Simulation summary

When LiGd3Ag4 in Im-3m is calculated with WC (remark: doubtful: it includes the strain energy of another functional's geometry), the E_mix (ref. GdAg and LiAg, both Pm-3m) is 60.22 meV/atom.